DFT results

crystal, space group, system, theory, remark, result
orthorhombic LaNi2As2, "Fmmm, No. 69", -, AM05, -, "near-Fermi-level density of states (DOS, window half-width ≈ 0.4 eV) 0.568 states/eV per atom"
tetragonal AgHg2GaSe4, "I-42m, No. 121", -, AM05, doubtful: it includes the strain energy of another functional's geometry, formation enthalpy -0.32 eV per atom
tetragonal ZrNb2W3, "P4/mmm, No. 123", -, GGA-PBEsol, without LO-TO splitting, highest phonon wavenumber at q = 0 (without LO–TO splitting) 242 cm^-1
orthorhombic BaCaHgSb2, "Cmc21, No. 36", -, SevenNet-0 (machine-learned potential), -, "VRH shear modulus G 11.39 GPa; E_VRH 30.37 GPa; ν (Hill average) 0.334; polycrystalline longitudinal sound velocity 2.745 km/s; speed of sound (shear waves, polycrystal) 1.372 km/s; Debye temperature derived from elastic moduli 141.3 K"
tetragonal Mo2RuAl, "P4mm, No. 99", on the lattice of Mo2RuCu, GGA-PBEsol, -, intrinsic resistivity at 300 K 38.5 μΩ cm
wurtzite cadmium selenide, "P63mc, No. 186", +0.5% biaxial strain in the (10-10) plane, GGA-PBEsol, without LO-TO splitting, highest phonon wavenumber at q = 0 (without LO–TO splitting) 183 cm^-1
cubic TiIr2In, "Fm-3m, No. 225", -, r²SCAN, -, "near-Fermi-level density of states (DOS, window half-width ≈ 0.2 eV) 1.158 states/eV per atom; average Fermi velocity 2.126 10⁵ m/s"
tetragonal Mg3BN3 (magnesium boron nitride), "P4/mmm, No. 123", at 10 GPa, LDA, -, VRH shear modulus G 41.66 GPa; E_VRH 115.5 GPa; c11 366.5 GPa; c12 66.38 GPa; c13 78.00 GPa
delafossite AgAlO2, R-3m, "+1.5% biaxial strain in the (10-10) plane, other dimensions held", r²SCAN, -, average nearest-neighbor distance 1.977 Å; shortest Ag–X distance (X in the first shell) 2.146 Å; maximum first-shell bond length around silver 2.146 Å
tetragonal ZrTi2AlIn2, "I4/mmm, No. 139", -, r2SCAN+SOC, -, formation enthalpy -0.36 eV per atom
monoclinic Y2Se3 (yttrium(III) selenide), "C2/m, No. 12", -, LDA, -, frequency of the lowest Γ-point optical mode (negative values denote imaginary frequencies) 76.71 cm^-1
TiSnO4, I-4m2, -, GW (G0W0 from HSE06), -, calculated energy gap 4.59 eV
TaWV2S8, Pmm2, +0.8% biaxial strain in the (010) plane, PBEsol+DMFT, -, largest persistent d-electron local moment in the paramagnet 0.828 Bohr magnetons; maximum instantaneous local moment of a d shell 1.927 Bohr magnetons; mass enhancement m*/m 1.558
trigonal Sr2CoZnO2Se2, "P3m1, No. 156", -, LC-ωPBE, not the ground state, net magnetization 0.38 Bohr magnetons per atom
chalcopyrite magnesium germanium phosphide, -, +0.75% shear strain between [100] and [001], r²SCAN, -, frequency of the lowest Γ-point optical mode (negative values denote imaginary frequencies) 114.8 cm^-1
YNi6P4, P-6m2, -, SevenNet-l3i5 (machine-learned potential), -, "c44 44.41 GPa; ν (Hill average) 0.375; polycrystalline longitudinal sound velocity 6.144 km/s; speed of sound (shear waves, polycrystal) 2.745 km/s; Debye temperature derived from elastic moduli 397.8 K"
CaAu2Si2, I4/mmm, -, r2SCAN+rVV10, -, formation enthalpy -0.52 eV per atom
cubic Nb3In, "Pm-3n, No. 223", -, LDA (VWN), -, "near-Fermi-level density of states (DOS, window half-width ≈ 0.4 eV) 1.368 states/eV per atom"
orthorhombic Ta2Al3Si, "Fmmm, No. 69", -, HSE, -, frequency of the lowest Γ-point optical mode (negative values denote imaginary frequencies) 77.24 cm^-1
rhombohedral Pb2SeTe, "R-3m, No. 166", +3% biaxial strain in the (0001) plane, GFN1-xTB (tight binding), -, strain energy per atom 12.47 meV/atom; ⟨σ∥⟩ (tension positive) 2.401 GPa
monoclinic PtNiSe4, "C2/m, No. 12", -, r2SCAN+D3(BJ), -, avg. NN distance at the Se site (3 neighbors) 2.453 Å
cubic TaNiCo4, "F-43m, No. 216", -, WC, -, net magnetization 0.68 Bohr magnetons per atom
orthorhombic Ga2NSb, "Pmc21, No. 26", at 8 GPa, SOGGA, -, "near-Fermi-level density of states (DOS, window half-width ≈ 0.2 eV) 0.234 states/eV per atom"
monoclinic LaAuSe2, "C2/m, No. 12", on the lattice of LaAuS2, r2SCAN+D4, -, average high-frequency dielectric constant 7.122; direction-averaged n(0) 2.669
tetragonal Pd5Cd, "P4/mmm, No. 123", -, PBEsol+DMFT, -, largest persistent d-electron local moment in the paramagnet 0.166 Bohr magnetons; maximum instantaneous local moment of a d shell 0.717 Bohr magnetons; mass enhancement m*/m 1.254
rhombohedral NbCo3Si4, "R3, No. 146", -, r²SCAN, -, frequency of the lowest Γ-point optical mode (negative values denote imaginary frequencies) 109.9 cm^-1
rhombohedral Hg5Se2Te3, "R3m, No. 160", -, PET-MAD-S 1.6 (machine-learned potential), -, atomic volume 33.2 A^3/atom
trigonal B4N2PAs, "P3m1, No. 156", +1.5% shear strain between [11-20] and [0001], GFN1-xTB (tight binding), without LO-TO splitting, highest phonon wavenumber at q = 0 (without LO–TO splitting) 965 cm^-1
monoclinic FrCs2I3Br6, "C2/m, No. 12", -, PET-MAD-S 1.6 (machine-learned potential), -, bulk modulus 12 GPa
orthorhombic Ba5SSe4, "Immm, No. 71", -, PET-OMat-S (machine-learned potential), -, formation enthalpy -2.05 eV per atom
trigonal InGaPBi, "P3m1, No. 156", -, GGA-PBEsol, -, frequency of the lowest Γ-point optical mode (negative values denote imaginary frequencies) 33.39 cm^-1
Sr2ZnTe2F2, P-4m2, +1.2% biaxial strain in the (100) plane, DD-RSH-CAM, -, calculated minimum direct band gap 3.120 eV